Formula  Space group  System  Theory  Remark  Result
Al-substituted ZnO in the rocksalt structure (cation-site occupancy: 4.17% Al, 2.08% compensating vacancies)  -  cell and ions relaxed to zero stress, single Zn₄₅Al₂O₄₈ SQS cell  r²SCAN  the same calculation in r2SCAN+rVV10 missed its lab check  E − E_wz 177.2 meV per formula unit
amorphous indium zinc oxide with an atomic In:Zn ratio of 1:5  -  Zn atom (bonded to 4 O at 1.92 to 2.00 Å) (the 3rd highest in coupling of 3 such), undefected host, quenched structure no. 6  HSE06 on r²SCAN geometries  such values missed their lab check; a learned potential made the glass  zinc-67 quadrupolar coupling C_Q -15.8 MHz
palladium monosilicide  Pnma  isolated [001] wire in vacuum, 0.43 nm in diameter,, 6 atoms per unit cell, composition Pd₃Si₃  PBEsol on rescaled r²SCAN geometries  this method missed its lab check on elements' work functions; partly reconstructed from the ideal cut; counted from a Fermi level inside its gap  work function Φ 4.41 eV
Ru  P63/mmc  free-standing 0.68 nm thick (11-20) film, 5 atomic layers, with 5 F atoms/nm² adsorbed in an ordered layer on the top face  RPBE on rescaled r²SCAN geometries  this method missed its lab check on elements' work functions  work function Φ averaged over both faces 4.92 eV
TeO₂ in the amorphous state  -  reaction Te-O + H2O → Te-OH + H-O of one molecule with one Te-O bond, breaking one 2.11 Å bond, chosen for its low saddle-point energy, between an attacked Te with 4 O ligands and a leaving O linking 2 Te at an angle of 125°  r²SCAN+rVV10  this method missed its lab check on reaction energies; a learned potential made the glass; other bonds change too  energy of reaction from the separated gas molecule and glass, negative when energetically favored -0.02 eV
intermetallic Cu₃Sn  Pmmn  D0a, b < c < a, (001)[010] shear, other stress components relaxed  r²SCAN  -  ε_⊥ (normal to the slip plane) at shear strain γ = 14% -0.8 %; ε_⊥ (normal to the slip plane) at shear strain γ = 17.5% -7.2 %
abstraction reaction Al(CH₃)₃ + O → Al(CH₂)(CH₃)₂ + OH in the gas phase  -  -  PBE0-D3(BJ)//ωB97X-D3(BJ)  the same calculation in ωB97M-V missed its lab check on activation energies; the saddle lies below the separated products  enthalpy barrier at 298 K with respect to the free reactants on the triplet potential energy surface -120.3 kJ/mol
nitrided SiO2 on Si(001)  -  Si dangling bond (backed by three Si) with N in place of the Si (charge 0; 1.8 Å into the Si from the interface; nearest its centre are N at 0.0 Å, Si at 1.8 Å and Si at 1.8 Å) in a stack  PBEsol on HSE06 geometries  atoms' shifts narrowly missed their lab check; one small model of the interface  defect-induced initial-state Si 2p binding-energy shift for one atom 1.8 Å from the defect center (3rd highest value among 3 site types at that distance) 0.60 eV; initial-state ΔBE(Si 2p) due to the defect (single atom, 2nd highest ΔBE of 3 site types 1.8 Å from defect center) 0.78 eV; change in Si 2p binding energy on introducing the defect (initial-state model, single-atom value, highest among 3 kinds of site 1.8 Å from the defect centre) 0.89 eV; defect-induced initial-state Si 2p core-level shift for one atom 3.1 Å from the defect center -0.13 eV; defect-induced initial-state Si 2p core-level shift for one atom 3.2 Å from the defect center -0.15 eV; defect-induced initial-state N 1s core-level shift for one atom 3.2 Å from the defect center 0.15 eV
Mg substituting for Al at the coincidence interface of Al-terminated θ-CuAl2(001) with two sheets of graphene  -  a single solute atom per 1.08 nm², 3:20 in-plane cell ratio, misoriented by 15°, graphene strained 3.5%/-0.4%  RPBE+D4  the same calculation in r2SCAN missed its lab check; an idealized interface, with no sites tried inside the graphene; its dispersion energy is unsure; its electronic state is unsure  Rice–Wang ΔW_sep per solute atom (solute on the graphene fracture surface, < 0 if embrittling) 2.34 eV
monoclinic ZrO2  P21/c  Y on Zr's site next to a vacancy of O, charge -1, on the O site with 3 Zr at 2.05 to 2.16 Å  r²SCAN  such values missed their lab check  initial-state shift in O 1s core-electron binding energy (ΔCEBE) from its perfect-crystal value, for a single atom 3.3 Å from the defect center -0.14 eV; O 1s binding energy shift from the defect-free crystal in the initial-state approximation, for one atom 3.4 Å from the defect centre (lower value of 2 site types at this distance) -0.26 eV; initial-state O 1s core-level shift (CLS, binding-energy scale) from pristine bulk for one atom in the shell 3.4 Å from the defect center, higher in value of the shell's 2 site classes -0.18 eV; initial-state shift in O 1s core-electron binding energy (ΔCEBE) from its perfect-crystal value, for a single atom 3.5 Å from the defect center -0.06 eV; initial-state O 1s core-level binding-energy shift relative to the perfect crystal, averaged over 2 atoms 3.6 Å from the defect center -0.11 eV
TS for inward diffusion of F at Cu(111)  -  F overlayer of 5.9 nm⁻² (3/cell), least-bound adatom between its lowest-energy sites at depth ≤ 2.15 Å and at 2.15–4.3 Å, the rest remaining on the surface  rev-vdW-DF2  the saddle leads to a state with a displaced host atom  magnitude of the largest host-atom displacement from all F in the simulation cell 1.30 angstrom; total strain energy of the substrate in the simulation cell, arising from all its F atoms 2.35 eV
hydroxylated (0001) surface of α-Al₂O₃ at a bridging OH coverage of 15.3 nm⁻²  -  band of the O-H stretch of hydrogen-bonded OH bonded to two Al (the lower in wavenumber of 2 such; one mode per cell) at the reacting site after the step O-SiMe3* + ZnEt2 → O-ZnEt* + SiMe3Et (earlier: SiMe3(NMe2) binds at O-H and loses NMe2 as HNMe2), slab model with a cell area of 1.4 nm²  r²SCAN+rVV10  the product may have lower forms  bond length averaged over the stretching bonds 0.978 angstrom; Cartesian interatomic force constant along the bond 41.7 eV/Å²; H···O hydrogen-bond length 2.04 angstrom
bare NiSi(010), in the setting Pnma, whose b is the shortest axis  -  C atom (in C8H24N4Ta; bonded to 3 H and N; one of 8 alike) of reacted Ta(NMe2)5 (split into C8H24N4Ta (on Ni and Si) and C2H6N (on Ni and Si)), coverage 0.44 per nm²  RPBE ΔSCF on r²SCAN+rVV10 geometries  not checked against measurements; the thin slab distorts; the surface is metastable, as it has a lower form; other products may be lower; a charge-transfer final state, so the main line may lie higher  C 1s BE shift (adsorbate-free surface WF added, ref. C bonded to 3 H and N in PDMAT gas) 0.29 eV
silicon-doped, cation-deficient AlN, hexagonal BN-like polymorph with planarity enforced, 6.25% dopant and 2.08% compensating vacancies on cation sites  -  -2% biaxial strain relative to the wurtzite phase's (0001) plane, one Al₄₄Si₃N₄₈ SQS cell  HSE06 on r²SCAN+rVV10 geometries  not checked against measurements  energy above the wurtzite film 553.1 meV per formula unit
Hf(NH₂)Br₃* → Hf(NH₂)Br₂* + Br* on Hf/N-terminated HfN(100)  -  -  optB88-vdW//rev-vdW-DF2  the same calculation in rev-vdW-DF2 missed its lab check  activation energy from the adsorbed reactant 0.90 eV
α-cristobalite SiO₂(101) slab with single (Q3) silanols at a coverage of 4.9 nm⁻²  -  surface O atom (bonded to Si, and to Si of the adsorbate; 0.3 Å below the adsorbate-free surface's top heavy atom) beside the adsorbed product of the step O-SiHMe2* + O3 → O-SiMe2(OOOH)* (earlier: SiH2Me2 binds at O-H and loses H as H2), at a coverage of 0.61/nm²  HSE06 ΔSCF on r²SCAN+rVV10 geometries  its lab check passed, but had no case like this; the product may have lower forms  BE(O 1s) relative to E_vac of the surface prior to adsorption (single-line experimental calibration) 537.64 eV; O 1s chemical shift referenced to the substrate's own O 1s line -0.32 eV